solid Ti(C12H21Si)2 (C12H21Si has SMILES Cc1c(C)c([Si](C)(C)C)[c-](C)c1C), molecular crystal, space group Cmce, 2 formula units per primitive cell; rev-vdW-DF2; mean Ti-C bond length 2.307 Å; shortest intermolecular C-H contact 2.53 Å; shortest intermolecular H-H contact 2.15 Å; shortest intermolecular C-C contact 3.63 Å